Calculated properties

At the PBEsol level, ScNbCo4 (F-43m) shows a mass density of 8.30 g/cm3 and a N(EF) of 1.29 per eV per atom. According to r²SCAN, the B2Ru3U(11-20) surface (P6/mmm, No. 191) has a WF of 4.05 eV. At the PBE level, ZrPtSb (F-43m) shows a net magnetization of 0.00 μB per atom. At the PBE level, CCeSi2Zr2 (P4/mmm, No. 123) shows a largest atomic magnetic moment of 0.67 μ_B, a magnetic polarization J of 0.00 T, a magnitude of the spin polarization at the Fermi level of 0.0 % and a lowest energy among non-FM spin configurations, referenced to FM of -8 meV per magnetic atom.